Computed values

Task: estimate the r²SCAN result for MgGaRhO₄ (Imma).
Answer: root-mean-square displacement of Mg along one axis at 298 K 0.068 Å, root-mean-square displacement of Ga along one axis at 298 K 0.059 Å, root-mean-square displacement of Rh along one axis at 298 K 0.050 Å and root-mean-square displacement of O along one axis at 298 K 0.067 Å